DFT results

Within DFT-r2SCAN, BaRuNi3O8 [R-3m] is found to have a cell parameter a of 5.795 Å, a c lattice constant of 18.83 Å, a density of 4.934 g/cm^3 and an average nearest-neighbor distance of 1.974 Å.
Ir3Cd7 [Im-3m] ((111)-plane biaxial strain: -0.5%) was studied in DFT-r2SCAN, where its cell parameter a equals 9.431 Å, its density equals 10.80 g/cm^3, its average nearest-neighbor distance equals 2.753 Å, its shortest Ir–neighbor distance in the first coordination shell equals 2.722 Å, its distance from Ir to its farthest first-shell neighbor equals 2.811 Å and its perpendicular strain ε⊥ along the (111) normal equals 0.656 %.
Sc2STe2 [R-3m] ((0001)-plane biaxial strain: -1.6%) was studied in r2SCAN+rVV10, where its cell parameter a equals 3.864 Å, its c lattice constant equals 29.62 Å, its density equals 4.906 g/cm^3, its average nearest-neighbor distance equals 2.768 Å, its shortest S–neighbor distance in the first coordination shell equals 2.742 Å and its distance from S to its farthest first-shell neighbor equals 2.742 Å.
BaNiBi2 [Cmcm] was studied in DFT-PBEsol, where its cell parameter a equals 4.906 Å, its b equals 18.32 Å, its c lattice constant equals 4.969 Å, its density equals 9.130 g/cm^3 and its average nearest-neighbor distance equals 2.854 Å.